Within PBEsol, harmonic, ThPtAl6 (P4/mmm) (element: Al) is found to have a lowest zone-centre optic phonon wavenumber calculated with PBEsol (negative when imaginary) of 58 cm^-1, a highest Γ-point phonon frequency without LO-TO splitting (PBEsol) of 459 cm^-1, a min ωph(q) over cell-doubling q (PBEsol, < 0 if imaginary) of 18 cm^-1, a most negative imaginary-mode wavenumber calculated with the PBEsol functional (0 if none) of 0 cm^-1, a maximum phonon frequency (PBEsol) of 459 cm^-1 and a ⟨ωph⟩ from PBEsol of 223 cm^-1.